At the r2SCAN level, Si3GeC2 (Cmc21) (+0.5% uniaxial strain along [100]) shows an effective mass of electrons of 0.31 m0.
At the HSE06 level, monoclinic GaCoLuO$_{4}$ (Cm, no. 8) (pressurized to 12 GPa) shows an effective mass of electrons of 0.40 m0.
At the PBEsol level, rhombohedral SnZr$_{3}$HfO$_{10}$ (R3m, no. 160) shows an effective mass of electrons of 2.03 m0.
According to HSE06, ZnSiPAs (Cc) has an effective mass of electrons of 0.33 m0.